Calculated properties

crystal, space group, case, functional, remark, result
[Pd(C₂H₄NO₂)(H₂O)₂]⁺(aq) + C₂H₄NO₂⁻(aq) ⇌ [Pd(C₂H₄NO₂)₂](aq) + 2 H₂O, -, "ligand, in any protonation state: glycinate", ωB97M-V/C-PCM//B3LYP-D4 with no outer waters, the same calculation in ωB97M-V/SMD missed its lab check; a structure keeps a stray imaginary mode, binding constant expressed as log10 K at 25 °C 25.9
"surface reaction CHCCCH_ads → CHCCC_ads + H_ads on RuAl(110), Al/Ru termination", -, -, rev-vdW-DF2, -, stretched C-H bond length in the TS geometry (bond breaking) 1.52 Å; TS imaginary mode frequency with a frozen slab (absolute value) 877 cm^-1; transition-state net Bader charge of the adsorbate -1.55 e; zero-point vibrational energy correction to the forward reaction barrier -0.15 eV
pristine iridium (111) substrate, -, "C atom (bonded to H and 2 C, and to Ir of the surface) of intact adsorbed (1,5-cyclooctadiene)(ethylcyclopentadienyl)iridium, coverage 0.63 per nm²", r2SCAN ΔSCF on r2SCAN+rVV10 geometries, "its lab check passed, but had no case like this; partly dissociated, with a bond stretched by over 18%", "C 1s binding energy (referenced to the Fermi level, calibrated to one measured line) 283.63 eV"
amorphous Ga2O3, -, "O atom (bonded to 3 Ga; 2.48 Å from the defect) at an O vacancy holding one H (charge -1; as H on metal; the missing O was bonded to 3 Ga; nearest metals Ga at 2.0 Å, Ga at 2.0 Å, Ga at 2.6 Å, Ga at 2.7 Å and Ga at 3.0 Å)", HSE06 on r2SCAN geometries, such values missed their lab check; a learned potential made the glass; metals trap two of the electrons, electric quadrupole coupling constant C_Q of the O-17 nucleus 4.84 MHz
"InGaZnO₄ (amorphous, quench rate = 3 K/ps)", -, "In atom (bonded to 6 O at 2.07 to 2.23 Å), defect-free, quenched sample 6", DFT (r2SCAN), "such values missed their lab check, which had only other elements; a learned potential made the glass", ¹¹⁵In NQCC (C_Q) 119 MHz; EFG tensor asymmetry 0.78
"Rh growth on Rh(111) by thermal ALD, half-cycle A: RhH(PF₃)₄, half-cycle B: (CH₃)₂NNH₂", -, "doses: 10 Pa for 2 s then 100 Pa for 10 s, with 5 s purges", a mean-field microkinetic model on r2SCAN+rVV10//rev-vdW-DF2 (worse than guessing on published processes), "this model missed its lab check; the slab's lower magnetic state isn't used; self-limited growth, with solid Rh2P favoured; the precursor alone deposits more if its residues can form a compound; not yet steady; growth that counts as self-limited may still rise with the dose", net growth per cycle of rhodium at a deposition temperature of 200 °C 9.3 atoms/nm²
clean (110) surface of GaAs, -, "reaction Ti(NMe2)4 → Ti(NMe2)3* + NMe2* (dissociative adsorption), 1.35 nm² cell", RPBE//r2SCAN+rVV10, r2SCAN+rVV10 missed its lab check on barriers; a higher saddle may lie on the way; the saddle covers only a later part of the step; the saddle covers only part of the step; the saddle may be that of another motion, reverse barrier 0.03 eV
4H-SiC, -, "B-C pair (B(Si)–C(Si)), in its lowest form at each charge", DD-r2SCAN, not checked against measurements, (1+/0) donor level above the valence band 0.38 eV; rate of change with pressure of E_T − E_V for the (+1/0) level -3 meV/GPa; pressure coefficient of the energy separation from the (+1/0) level up to the CBM 6 meV/GPa
amorphous In-Zn-O with In:Zn = 1:5, -, "O atom (bonded to 1 In and 3 Zn; 3.00 Å from the defect) at an O vacancy holding one H (charge -1; as H on metal; the missing O was bonded to 1 In and 3 Zn; nearest metals Zn at 1.9 Å, Zn at 2.0 Å, Zn at 2.1 Å, In at 2.6 Å and Zn at 3.1 Å)", DFT (r2SCAN), "such values missed their lab check; a learned potential made the glass; metals trap two of the electrons, and in HSE06 such forms are almost never as stable as charge +1", electric quadrupole coupling constant C_Q of the O-17 nucleus 2.44 MHz; EFG tensor asymmetry 0.33
the transition state of the gas-phase oxidative addition Ru(PF3)4 + CH4 → RuH(CH3)(PF3)4, -, singlet path, ωB97X-D3(BJ), -, length of the breaking C–H bond 1.48 Å; MBO(C–H) for the breaking bond 0.36; r_Ru–C (forming bond) 2.31 Å; forming-bond Ru-C Mayer BO 0.61; r_Ru–H (forming bond) 1.64 Å; forming-bond Ru-H Mayer BO 0.60
(101) surface of α-cristobalite SiO₂ with a single-silanol density of 4.9 nm⁻², -, "C atom (in a molecule with no bond to the surface; bonded to O and Co; one of 6 alike) of intact adsorbed dicobalt hexacarbonyl tert-butylacetylene, coverage 0.61 per nm²", r2SCAN on r2SCAN+rVV10 geometries, -, ground-state partial charge on C from Bader analysis 1.02 e; CLS_max − CLS_min for C 1s over like atoms (initial state) 0.34 eV
reaction 1/2 [Cu(Me-amd)]2(g) + 1/2 B2H6(g) → Cu(s) + BH2N(C(CH3)(NCH3))(CH3)(g) + 1/2 H2(g), -, "Me-amd: N,N'-dimethylacetamidinate", ωB97M(2) with measured sublimation enthalpies, the same calculation in ωB97M-V missed its lab check, enthalpy of reaction at 298 K -0.72 eV
the reaction CH3OH* → CH3O* + H* on Ru(0001) precovered with 1.3 hfac per nm², -, "1.59 nm² cell, hfac: hexafluoroacetylacetonate", optB88-vdW//rev-vdW-DF2, "the same calculation in rev-vdW-DF2 missed its lab check on clean surfaces' barriers; the barrier may be too high, as the path starts above the reactants' lowest state; the clean surface's cell may differ in width", "change in transition-state energy from the clean surface, with both energies relative to the gas -0.07 eV"
bilayer of GaSe-type In2SSe (S-In-In-Se from the bottom) sliding from AbbA BaaB to AbbA CbbC stacking, -, "sites lettered from the bottom, anions in capitals", DFT (LDA), not checked against measurements, lattice constant (fixed at the monolayer value) 3.877 Å; change in the potential step ΔV = V(vacuum above) − V(vacuum below) 8.5 mV; switchable vertical polarization in 2D (half the absolute difference in areal dipole density between the two states) 0.038 pC/m; sliding barrier out of AbbA CbbC stacking 21.96 meV per unit cell; sliding barrier per area (out of AbbA CbbC stacking) 1.687 meV/Å²; sliding barrier height leaving AbbA BaaB stacking 17.53 meV per unit cell
"Si-Sn co-doped m-HfO₂ (P21/c), 6.25 cat% Si and 6.25 cat% Sn", -, "stress-free, one quasi-random Hf28Si2Sn2O64 cell", r2SCAN+rVV10, -, average Born effective charge of Si 4.26 e; average Born effective charge of Hf 5.09 e; average Born effective charge of Sn 4.51 e; average Born effective charge of O -2.50 e
monoclinic HfO₂, P2₁/c, "Si-Sr pair (Si(Hf)–Sr(Hf)), charge -1, spin 1/2, about C1 symmetry, nucleus: Sr with 7 O at 2.27 to 2.61 Å, part of the defect, 4.41 Å from the atom with the most spin", DD-PBE0 on HSE06 geometries, this charge is never the stable one, atomic spin population (Voronoi partitioning) 0.005 electrons